With r2SCAN meta-GGA, we obtain for ZnMnSc₂C [P4/mmm] a compression modulus of 106 GPa.